{"formula": "monoclinic Al₃InNP₂As", "sg": "Pm, #6", "xc": "MACE-MPA-0 (machine-learned potential)", "E_f [eV per atom]": -0.47}
{"formula": "monoclinic GaAlAs₂", "sg": "P2/m, #10", "xc": "r2SCAN meta-GGA", "ρ [g/cm3]": 4.364, "mean nearest-neighbor separation [Å]": 2.464, "length of lattice vector a [Å]": 6.959, "b [Å]": 4.021, "c-axis length [Å]": 7.094, "angle between the a and c axes of the conventional cell [degrees]": 109.1}
{"formula": "ZrTiMo", "sg": "P3m1", "xc": "r2SCAN meta-GGA", "E_f [eV per atom]": 0.02}
{"formula": "trigonal RuAg", "sg": "P3m1, #156", "case": "cell parameters taken from RuIr", "xc": "r2SCAN meta-GGA", "mean nearest-neighbor separation [Å]": 2.627, "mean distance d_avg of the 12 nearest atoms from the Ag site [Å]": 2.718}
{"formula": "trigonal MgZn₂Se₃", "sg": "P31m, #157", "xc": "DFT (PBEsol)", "orientationally averaged effective hole mass (harmonic average) [mₑ]": 0.337, "shear modulus (VRH average) [GPa]": 21.68, "Hill-averaged Young's modulus [GPa]": 57.82, "c11 [GPa]": 88.34, "c12 [GPa]": 45.59}
{"formula": "orthorhombic WMoRuPt", "sg": "Ama2, #40", "xc": "SevenNet-0 (machine-learned potential)", "bulk modulus K [GPa]": 284}
{"formula": "monoclinic Al₄SiGe₃P₄", "sg": "Cm, #8", "case": "(001) biaxial strain, ε_∥ = +2%, ε_⊥ = 0", "xc": "MVS", "computed lowest direct bandgap [eV]": 1.140}
{"formula": "orthorhombic Zr₂SSeTe₂", "sg": "Imm2, #44", "xc": "DFT (PBEsol)", "remark": "doubtful: the gap is so narrow that the bands may be crossed or inverted", "computed energy gap [eV]": 0.05}
{"formula": "monoclinic Sr₄CdHgAs₄", "sg": "Cm, #8", "case": "-0.5% (001) biaxial strain", "xc": "r2SCAN meta-GGA", "cell volume per atom [Å^3/atom]": 28.8}
{"formula": "LaPd2Sn2", "sg": "C2/m", "xc": "AM05", "computed energy gap [eV]": 0.00}
{"formula": "MgV2O6", "sg": "C2/m", "xc": "HSE06+BSE", "electron–hole binding energy of the lowest direct excitonic state [eV]": 1.751, "optical gap (lowest bright exciton) [eV]": 2.551}
{"formula": "IrRhCuSi", "sg": "F-43m", "xc": "r2SCAN meta-GGA", "E_f [eV per atom]": -0.47}
{"formula": "Sc2Ga2AlAs5", "sg": "I-4m2", "xc": "HSE06 hybrid DFT", "E_f [eV per atom]": -0.68}
{"formula": "orthorhombic Co₃Ga₂Ge", "sg": "Cmmm, #65", "case": "+3.6% [100]/[001] shear strain", "xc": "DFT-LDA", "D(E) averaged from about 0.2 eV below to about 0.2 eV above E_F [states/eV per atom]": 0.675, "spin polarisation of the electronic states near the Fermi level [%]": 21.14, "maximum atom-resolved spin moment [μB]": 0.400}
{"formula": "tetragonal W₂MoPt", "sg": "P4/mmm, #123", "xc": "PET-OMAD-S (machine-learned potential)", "c44 [GPa]": 177.7, "Poisson's ratio from the Hill-averaged bulk and shear moduli": 0.337, "v_L (polycrystal) [km/s]": 5.019, "aggregate shear-wave velocity V_S [km/s]": 2.490, "Debye temperature from elastic constants [K]": 335.4}
{"formula": "Be3HgS2Se2", "sg": "Fmm2", "xc": "DFT (PBEsol)", "orientationally averaged effective hole mass (harmonic average) [mₑ]": 0.326, "shear modulus (VRH average) [GPa]": 40.79, "Hill-averaged Young's modulus [GPa]": 104.2, "frequency of the highest optical mode at Γ in the computed cell [cm^-1]": 564.7, "ΔE_mix vs. P-4m2 Be₂SSe and P-4m2 Hg₂SSe [meV atom⁻¹]": 52.27, "Poisson's ratio from the Hill-averaged bulk and shear moduli": 0.278}
{"formula": "orthorhombic InGa₂AlAs₄", "sg": "Pmm2, #25", "xc": "DFT (PBEsol)", "remark": "without LO-TO splitting", "ω_max(Γ) [cm^-1]": 364}
{"formula": "rhombohedral Y₂Co₃Ge", "sg": "R-3m, #166", "xc": "HSE06 hybrid DFT", "E_f [eV per atom]": -0.04}
{"formula": "Sr3Ca5As4", "sg": "C2", "xc": "N12-SX", "cell volume per atom [Å^3/atom]": 29.4}
{"formula": "monoclinic Pt₂AgAu", "sg": "P2/m, #10", "case": "+2% (001) biaxial strain", "xc": "HSE06 hybrid DFT", "computed energy gap [eV]": 0.00}
{"formula": "monoclinic PbCd₂ZnSe₄", "sg": "Pm, #6", "case": "+1.2% (001) biaxial strain", "xc": "SevenNet-0 (machine-learned potential)", "remark": "without LO-TO splitting", "ω_max(Γ) [cm^-1]": 177}
{"formula": "tetragonal MnRu", "sg": "P4/mmm, #123", "xc": "DFT (PBEsol)", "cell volume per atom [Å^3/atom]": 12.2}
{"formula": "tetragonal AlAsS₄", "sg": "I-4, #82", "xc": "DFT-LDA", "remark": "doubtful: it includes the strain energy of another functional's geometry", "E_f [eV per atom]": -0.48}
{"formula": "orthorhombic CsH₂SI", "sg": "Pmma, #51", "case": "cell parameters taken from RbH₂SI", "xc": "mBEEF", "computed energy gap [eV]": 4.49}
{"formula": "hexagonal V₄N₂PAs", "sg": "P-6m2, #187", "xc": "DFT (PBEsol)", "cell volume per atom [Å^3/atom]": 11.0}
{"formula": "Zn2SSe", "sg": "P-4m2", "xc": "Stillinger-Weber (force field)", "cell volume per atom [Å^3/atom]": 21.3}
{"formula": "MgAlBF8", "sg": "Cm", "xc": "vdW-DF2", "ΔE_mix vs. C2/m MgB₂F₈ and C2/m MgAl₂F₈ [meV atom⁻¹]": 10.87}
{"formula": "orthorhombic Rh₂Sn₃Pb", "sg": "Fmm2, #42", "xc": "TPSS", "computed energy gap [eV]": 0.00}
{"formula": "Ba4SrAu2S7O", "sg": "Cm", "xc": "MACE-MPA-0 (machine-learned potential)", "shear modulus (VRH average) [GPa]": 15.57, "Hill-averaged Young's modulus [GPa]": 40.98, "frequency of the highest optical mode at Γ in the computed cell [cm^-1]": 492.1, "ΔE_mix vs. I4/mmm Ba₄SrAu₂O₈ and I4/mmm Ba₄SrAu₂S₈ [meV atom⁻¹]": 21.41, "Poisson's ratio from the Hill-averaged bulk and shear moduli": 0.316, "v_L (polycrystal) [km/s]": 3.337}
{"formula": "tetragonal MoGeSi", "sg": "I4mm, #107", "xc": "r2SCAN meta-GGA", "cell volume per atom [Å^3/atom]": 14.2}
{"formula": "tetragonal PtZnAu₂", "sg": "I4/mmm, #139", "xc": "r2SCAN+rVV10+SOC", "remark": "doubtful: it includes the strain energy of another functional's geometry", "ΔE_mix vs. P4/mmm PtAu₃ and P4/mmm PtZn₃ [meV atom⁻¹]": -149.5}
{"formula": "rhombohedral Ba₂SrNb₂O₈", "sg": "R-3m, #166", "xc": "DD-RSH-CAM", "computed lowest direct bandgap [eV]": 7.577}